We ran rev-vdW-DF2 on MgSn₂O₃ (No. 12) (-3% biaxial strain in the (001) plane, other dimensions held) and found that its effective mass of electrons is 0.58 m_e.